Computed values

Q: What does HSE06-D3(BJ)//r2SCAN+rVV10 with a CCSD(T) cluster correction give for the etch step (*Si)GeHCl2 + HF(g) → *SiH + GeHCl2F(g) (HF breaking the last Ge-Si back bond) on Si(111):H (1 H per top Si) (A_cell = 1.15 nm²) (remark: not checked against measurements)?
A: The adsorption energy before reaction (negative if bound) is -0.21 eV, the reaction energy (from the separated reactants to the separated products) is 0.19 eV, the reaction energy (from the separated reactants to the adsorbed products, before desorption) is -0.11 eV and the desorption energy of the gaseous product is 0.29 eV.